r²SCAN run on lanthanum gallium silicide La2GaSi (Amm2) (remark: metallic, and in good metals electrons carry most of the heat) finished: Pugh ratio (K/G) = 1.50, longitudinal acoustic velocity = 4.42 km s⁻¹, shear-wave speed cs = 2.63 km s⁻¹, mean sound velocity vm = 2.91 km s⁻¹, Debye temperature (ΘD) = 289 K, lower limit of lattice thermal conductivity = 0.60 W/m·K